Compound	System	Method	W 5d AO contribution to the ionized MO (vertical ionization) [%]	O 2p AO contribution to the ionized MO (vertical ionization) [%]	C 2p AO contribution to the ionized MO (vertical ionization) [%]	r.m.s. radius of the orbital that loses an electron on vertical ionisation [Å]
gaseous W(vtms)(CO)4	name: tetracarbonyl(vinyltrimethylsilane)tungsten	ωB97M-V//ωB97X-D3(BJ)	61	18	17	1.9